First-principles data

Within DFT-HSE06, Na1 O2 Tb1 (R-3m) is found to have a magnetization M of 1.50 μB per atom. Within DFT-PBEsol, N1 Sc6 Sn2 (P-3m1) is found to have a DOS near E$_{F}$ (about ±0.2 eV) of 1.241 states/eV per atom. C$_{10}$H$_{10}$Br$_{4}$N$_{2}$Zn (P2$_{1}$/c) (using the C$_{10}$H$_{10}$Cl$_{4}$N$_{2}$Zn cell parameters) was studied in HSE06+D3(BJ), where its effective mass of electrons equals 3.00 m_e. Within SevenNet-0+D3(BJ) (machine-learned potential), Mo2 Se4 Te2 W1 (P3m1) is found to have an average volume per atom of 21.8 A^3/atom.